First-principles data

* CdLaLuSiO6 (R3): SevenNet-0 (machine-learned potential) (remark: without LO-TO splitting) highest phonon wavenumber at q = 0 (without LO–TO splitting) 695 cm⁻¹
* NaCuC2 (P4/mmm), +2% biaxial strain in the (110) plane, other dimensions held: PBEsol (remark: without LO-TO splitting) highest phonon wavenumber at q = 0 (without LO–TO splitting) 1906 cm⁻¹